First-principles data

r2SCAN+rVV10 run on a shorted capacitor of polar (Pca21) Hf0.5Zr0.5O2 (001) between O-ended RuO2(100) electrodes, 8 cation planes thick, ordered alloy, rutile RuO2 strained to fit the film, abrupt single-domain model, polarization counted from cubic fluorite, with 1 O added for each outermost cation at its top interface, polarized toward the top interface, at the interface that the polarization points toward (remark: not checked against measurements; the film reconstructed here) finished: areal density of O-O bonds = 1.3 per nm², shortest length of O-O bonds = 1.42 Å, mean length of O-O bonds = 1.42 Å
r2SCAN run on Ru (Fm-3m), in hydrostatic tension (remark: run without spin, though a magnetic state lies lower at the highest stress; past the first instability in r2SCAN) finished: Ru–Ru distance for the most elongated neighbor pair under 4% average linear strain = 2.783 Å, Ru–Ru distance for the most elongated neighbor pair under 6% average linear strain = 2.837 Å, Ru–Ru distance for the most elongated neighbor pair under 8% average linear strain = 2.890 Å, Ru–Ru distance for the most elongated neighbor pair under 10% average linear strain = 2.944 Å, Ru–Ru distance for the most elongated neighbor pair under 12% average linear strain = 2.997 Å, Ru–Ru distance for the most elongated neighbor pair under 14% average linear strain = 3.051 Å
ωB97M(2) with measured sublimation enthalpies run on reaction Ni(CH2CHCH2)Cp(g) + 44/5 O2(g) → Ni(s) + 8 CO2(g) + 17/5 H2(g) + 8/5 H2O(g) (remark: the same calculation in ωB97M-V missed its lab check) finished: enthalpy change of the reaction at 298 K = -37.14 eV
HSE06 on r2SCAN geometries run on cubic BP (F-43m, no. 216), N_P substitutional defect at a 30° Shockley partial with P core, Burgers vector 1/6⟨112⟩, line along ⟨110⟩, glide plane (111), core structure: glide set, with its core atoms paired along the line, one defect per 12.8 Å of line (remark: the same calculation in r2SCAN missed its lab check in Si) finished: segregation energy to the dislocation for charge state 0, sign chosen so that positive means attraction = 0.76 eV
RPBE//rev-vdW-DF2 run on reaction Ni(CH2CHCH2)2(g) + 3 [Al(CH3)2Cl]2(g) + 5/2 H2(g) → NiAl(s) + 2 Al(CH2CHCH2)(CH3)2(g) + 3 Al(CH3)Cl2(g) + 5 CH4(g) (remark: this method missed its lab check, putting depositions too far uphill) finished: reaction energy (electronic) = -1.93 eV, reaction free energy ΔG(T = 200 °C, p_i = 1 bar for each gas) = -4.18 eV, reaction free energy ΔG(T = 300 °C, p_i = 1 bar for each gas) = -4.69 eV, reaction free energy ΔG(T = 400 °C, p_i = 1 bar for each gas) = -5.19 eV
r2SCAN-D4//ωB97X-D3(BJ) run on the gas-phase protolysis MgCp2 + HI → MgCpI + CpH finished: ΔH_rxn at 298 K = -44.6 kJ mol⁻¹
HSE06 run on polar orthorhombic (Pca21) Hf0.5Zr0.5O2 with Pr on 12.5% of the cation sites and compensating vacancies on 3.12% of the O sites, no applied stress, one SQS realization with cell contents Hf14Zr14Pr4O62 finished: mean static dielectric constant at fixed strain = 24.6, low-frequency dielectric constant along [100], the long axis, at constant strain = 21.0, static dielectric tensor component ε_22 at constant strain = 25.1, ε_33^S (static, polar axis c) = 27.9
r2SCAN run on cubic Mo3Si (Pm-3n, no. 223), interstitial Os (Os_i) (remark: not checked against measurements; a lower, disordered structure isn't counted; it pushes an atom of Si off its site) finished: Os defect formation energy (reference: elemental bulk Os) = 7.08 eV
r2SCAN on r2SCAN+rVV10 geometries run on (-111)-oriented monoclinic HfO2 after surface hydroxylation (2.3 × 10¹⁴ terminal and 2.3 × 10¹⁴ bridging OH groups/cm²), intact adsorbed HCHO, θ = 0.76 nm⁻² (remark: a bond of the surface opens) finished: change in the vacuum energy level from the adsorbate-free to the adsorbate-covered surface = 0.05 eV
HSE06 on r2SCAN geometries run on amorphous In-Zn oxide (In:Zn = 1:5), Zn atom (bonded to 4 O; 3.10 Å from the defect) at an O vacancy with one H 2.6 Å away (charge +1; as H on metal; the missing O was bonded to 1 In and 3 Zn; the metals nearest to the vacant site are Zn at 2.4 Å, Zn at 2.6 Å, Zn at 2.7 Å, In at 2.9 Å and Zn at 3.1 Å) (remark: such values missed their lab check; a learned potential made the glass; includes a lasting rearrangement of the glass; the sign means little, as η is near 1) finished: ⁶⁷Zn C_Q = 27.9 MHz
transition-state theory on r2SCAN+rVV10 run on single Zn atom adsorbed at an A-type, square-microfaceted step of Re(0001) (remark: this method missed its lab check on barriers) finished: hop frequency per pathway on the terrace at 25 °C = 1.5e+10 s⁻¹, hop frequency per pathway on the terrace at 100 °C = 4e+10 s⁻¹
r2SCAN+rVV10//rev-vdW-DF2 run on reaction Ti(CH3)Cl3* → Ti(CH2)Cl3* + H* on Al-terminated γ-TiAl(110) precovered with 3.7 CH3CH(CH2)CH3 per nm², supercell area of 1.37 nm² (remark: the same calculation in rev-vdW-DF2 missed its lab check on clean surfaces' barriers; the layer rearranges into a higher form than its reference, and a lower one may exist; the barrier may be too high, as the path starts above the reactants' lowest state; the surface itself rearranges; may include a further rebuilding of the surface; the slab's lower magnetic state isn't used) finished: intrinsic activation energy of the surface step, from the adsorbed reactant = 0.65 eV
r2SCAN run on an extra Na atom in amorphous Ru80P20, relaxed from the largest voids, mean over sites (remark: this method missed its lab check; a learned potential made the glass; other atoms move most in some hops; single hops understate the barrier to diffusion) finished: minimum migration energy for one hop = 2.01 eV
r2SCAN run on amorphous indium zinc oxide with an atomic In:Zn ratio of 1:1, In atom (neighbours O at 2.15, 2.20, 2.20, 2.25, 2.25 and 2.26 Å; nearest metal Zn at 2.99 Å; 5.7 Å from the defect) at an O vacancy holding one H (charge 0; as H on metal; the missing O was bonded to 2 In and 1 Zn; nearest metals Zn at 1.9 Å, In at 2.1 Å, In at 2.9 Å, In at 3.2 Å and In at 3.4 Å) (remark: a learned potential made the glass; it may ionize in a larger cell; this form is never the stable one in HSE06) finished: integrated s spin density within the atom's PAW sphere = 0.003 electrons, atomic p spin population (PAW sphere) = 0.000 electrons, d-orbital spin population in the atom's PAW sphere = 0.000 electrons
ωB97X-V run on gas-phase reaction Ru(cymene) + C6H5OH → RuH(OC6H5)(cymene), second reactant: a molecular model of a phenolic hydroxyl; surface modeled: an oxidised carbon mask, or a resist; cymene: p-cymene finished: Hirshfeld stockholder charge of the first reactant's ruthenium atom = 0.19 e
PBEsol on r2SCAN+rVV10 geometries run on 6-cation-layer rutile (P42/mnm) TiO2(100) slab in vacuum, 2×2 surface unit cell, area 54 Å², HF adsorbed on both sides, 5 on each (remark: not checked against measurements) finished: surface energy (mean of both faces, relative to the crystal and free HF at 0 K) = -0.94 J m⁻², mean HF uptake energy per molecule, relative to the adsorbate-free film (negative if downhill) = -1.183 eV